PET-MAD-S 1.6 (machine-learned potential) gives LiNbIrAl [P-42m] (-0.8% biaxial strain parallel to (100)) a total energy per atom referenced to zero strain of 0.893 meV per atom and a mean biaxial stress (tension positive) of -1.174 GPa.
PET-OMat-S (machine-learned potential) predicts that SrPbGeSe4 [Ama2] ([100], [010] shear strain component = +3.6%) has a total energy per atom referenced to zero strain of -0.060 meV per atom and a shear stress component of 0.172 GPa.
PET-OMat-S (machine-learned potential) gives K2LiScBr6 [I4/m] (-0.75% biaxial strain parallel to (001)) a total energy per atom referenced to zero strain of 0.262 meV per atom and a mean biaxial stress (tension positive) of -0.192 GPa.
PET-OMat-S (machine-learned potential) predicts that Pd5Ag2Cu2Sn3 [Imm2] (ε_[001] = -2.4%, uniaxial) has a total energy per atom referenced to zero strain of 1.709 meV per atom and a uniaxial tensile stress (negative in compression) of -1.275 GPa.
r2SCAN gives ilmenite-type MgGeO3 [R-3] (-0.5% uniaxial strain along [1-100]) a total energy per atom referenced to zero strain of 0.290 meV per atom and a uniaxial tensile stress (negative in compression) of -1.585 GPa.
r2SCAN predicts that HfZrTiNi4As3P [Pm] (-2% biaxial strain parallel to (001)) has a total energy per atom referenced to zero strain of 10.61 meV per atom and a mean biaxial stress (tension positive) of -5.649 GPa.
MEAM (force field) predicts that MnNi5 [P-62m] (-1.5% biaxial strain parallel to (0001)) has a total energy per atom referenced to zero strain of 6.458 meV per atom and a mean biaxial stress (tension positive) of -6.397 GPa.
r2SCAN predicts that In2Ga3AlAs6 [C222] (+3% (001) biaxial strain, out-of-plane dimension fixed) (remark: doubtful: two programs disagree under PBEsol) has a total energy per atom referenced to zero strain of 19.16 meV per atom.
WC predicts that CsPbI3 [Cmcm] (+1.6% (001) biaxial strain, out-of-plane dimension fixed) has a total energy per atom referenced to zero strain of 1.223 meV per atom and a mean biaxial stress (tension positive) of 0.441 GPa.
CHGNet 0.3.0 (machine-learned potential) gives InTa3Bi5 [P6/mmm] (-2% biaxial strain parallel to (10-10)) a total energy per atom referenced to zero strain of 3.199 meV per atom and a mean biaxial stress (tension positive) of -0.904 GPa.
PET-OMat-S (machine-learned potential) gives ordered Mg0.5Zn0.5O [Cm] (+1.6% (001) biaxial strain, out-of-plane dimension fixed) a total energy per atom referenced to zero strain of 5.155 meV per atom and a mean biaxial stress (tension positive) of 4.083 GPa.
PET-OMat-S (machine-learned potential) predicts that La2NiAl4Ge2 [I4/mmm] (+2.4% biaxial strain parallel to (100)) has a total energy per atom referenced to zero strain of 10.94 meV per atom and a mean biaxial stress (tension positive) of 3.521 GPa.
EAM (force field) predicts that D022 TaPd3 [I4/mmm] (+1% (110) biaxial strain, out-of-plane dimension fixed) has a total energy per atom referenced to zero strain of 4.258 meV per atom and a mean biaxial stress (tension positive) of 4.191 GPa.
PBEsol predicts that ordered CdS0.6Te0.4 [Imm2] (+1.5% biaxial strain parallel to (010)) (remark: doubtful: two programs disagree under PBEsol) has a total energy per atom referenced to zero strain of 2.744 meV per atom.
r²SCAN+rVV10 predicts that C14H14N4O4 [P-1] (+1.5% biaxial strain parallel to (001)) has a total energy per atom referenced to zero strain of 0.242 meV per atom and a mean biaxial stress (tension positive) of 0.249 GPa.
r2SCAN predicts that antiperovskite Ba3SnO [Pm-3m] (ε_[001] = -3%, uniaxial) has a total energy per atom referenced to zero strain of 6.737 meV per atom and a uniaxial tensile stress (negative in compression) of -2.175 GPa.